DFT results

According to r²SCAN+rVV10, the (100) CoGeIrSi surface in #4 (18.4 Å thick layer) (remark: doubtful: it includes the strain energy of another functional's geometry) has a surface energy per unit area of 1.99 J m⁻². According to GGA-PBE, NRuTa in #129 has a formation energy from the elements of -0.57 eV per atom.